{"formula": "gallium(III) phosphide", "sg": "No. 156", "case": "Ru on the Ga site (RuGa), on 1 of 18 sublattice sites", "xc": "PBE0", "largest spin moment on one atom [μB]": 0.477}
{"formula": "In2GeSiO7", "sg": "No. 8", "case": "N on the O site (NO) (site 1 of 5), on 1 of 21 sublattice sites", "xc": "HSE06@PBE", "remark": "doubtful: differences from other cells or methods may come from unequal k-meshes, smearings or other settings", "largest spin moment on one atom [μB]": 0.304}
{"formula": "cadmium(II) oxide", "case": "film with its surfaces parallel to the (110) planes, thickness of about 9 Å, with substitution of the outermost Cd by Ni", "xc": "DFT-PBEsol", "largest spin moment on one atom [μB]": 0.671}
{"formula": "TiCrO4(100) slab", "sg": "No. 31", "case": "5.8 Å thin film", "xc": "DFT-PBEsol", "largest spin moment on one atom [μB]": 2.022}